With r2SCAN meta-GGA, we obtain for monoclinic nickel diphosphide (NiP2) (P21/c, monoclinic) a crystallographic density D_x of 4.77 g/cm^3, an energy relative to competing phases of 118 meV/atom, an E_coh of 4.13 eV per atom and a N(E_F) of 0.08 per eV per atom. In experiments on NiP2 (C2/c), the density is 4.62 g/cm³.

Calculations on MgAuScS3 (P3m1) with HSE06 hybrid DFT yield a theoretical electronic band gap of 2.6 eV.

Calculations on trigonal Li2TeCl6 (P-31m, trigonal) with r2SCAN meta-GGA yield a formation enthalpy of -1.3 eV per atom.

With r2SCAN+rVV10, we obtain for tetragonal RbHg2AsBr2 (P-4m2, tetragonal) a CBM effective mass of 0.14 mₑ.